First-principles data

NbW2CN2 (space group P-6m2) / PBE (remark: doubtful) / electronic DOS in a window of about ±0.4 eV centered on the Fermi energy 0.273 states/eV per atom
α-tin monoxide, N_O center, sublattice concentration 1/16 / PBE+D3(BJ) / electronic DOS in a window of about ±0.4 eV centered on the Fermi energy 0.095 states/eV per atom
BaReO3 (space group Pm-3m), Nb_Re center, 12.5% Nb substitution / PBE / electronic DOS in a window of about ±0.4 eV centered on the Fermi energy 0.511 states/eV per atom
Co3PtSi4 (space group R3) / PBE / electronic DOS in a window of about ±0.4 eV centered on the Fermi energy 0.350 states/eV per atom
cubic perovskite ScRh3B, C_B center, 12.5% C substitution / r2SCAN / electronic DOS in a window of about ±0.4 eV centered on the Fermi energy 0.495 states/eV per atom
TaNb2N3 (space group Pmn21), S_N center (next to 5 Nb and 1 Ta), 8.33% S substitution / AM05 / electronic DOS in a window of about ±0.4 eV centered on the Fermi energy 0.122 states/eV per atom
Ni2AuInBi (space group P3m1) / PBEsol / electronic DOS in a window of about ±0.4 eV centered on the Fermi energy 0.448 states/eV per atom
covellite copper(II) sulfide, Se_S center (5-fold site), sublattice concentration 1/18 / PBEsol / electronic DOS in a window of about ±0.4 eV centered on the Fermi energy 0.307 states/eV per atom